First-principles data

| formula | system | functional | remark | log10 of the forward rate per site in s⁻¹, ignoring the reverse reaction (400 °C) |
|---|---|---|---|---|
| clean (100)-oriented TiN surface | reaction [C6H5S]* + MoCl5 → Cl* + [C6H5S]MoCl4* at a full inhibitor layer of benzenethiol (bound by PhSH → C6H5S* + ½ H2; 2.8 per nm²), in-plane cell area 1.78 nm², pressure of the gas 10 Pa | transition-state theory on r2SCAN+rVV10 | not checked against measurements; from a constrained structure, not a true saddle; no saddle was found; with estimated vibrations | 4.1 |